First-principles data

crystal; symmetry; method; density of states within about 0.2 eV of the Fermi energy [states/eV per atom]; Fermi-surface average of v_F [10⁵ m/s]
TiNb; Fd-3m; GW (G₀W₀@PBE); 1.946; 3.027